wurtzite GaN in P63mc, Re on Ga's site, charge +2, spin 1, about C3v symmetry, nucleus: Ga with 4 N at 1.92 to 2.02 Å, 3.25 Å from the atom with the most spin, mean of 6 alike / PBEsol on HSE06 geometries / ⁶⁹Ga quadrupolar coupling constant C_Q 27.5 MHz / Voronoi spin population of the atom 0.017 electrons